DFT results

Task: estimate the r2SCAN result for BeWN2 (space group P63mc).
Answer: density 10.35 g/cm³, energy above competing phases -92 meV/atom and cohesive energy 6.25 eV/atom